Computed values

The (110) surface plane of Fe-Pt compound Fe4Pt [I4/m] (film thickness 4.6 Å) was studied in r2SCAN+rVV10, where its electron work function equals 3.96 eV.